DFT results

At the transition-state theory on optB88-vdW//r²SCAN+rVV10 level, bis(tert-butylimido)bis(dimethylamido)molybdenum adsorbed on a full inhibitor layer of trimethoxy(propyl)silane (bound by Si(nPr)(OMe)3 + H* → SiC5H13O2* + CH4O; 2.8 per nm²), less one molecule per cell, on amorphous SiO₂ with 4.1 OH per 100 Å² of surface (1.45 nm² surface unit cell, gas-phase pressure of 10 Pa) (remark: not checked against measurements; one patch of a glass that a learned potential made; the slab has a lower form; with estimated vibrations) shows a log10 of the fractional coverage of physisorbed or chemisorbed intact molecules in equilibrium with the gas at 250 °C, not counting reactions of -3.6.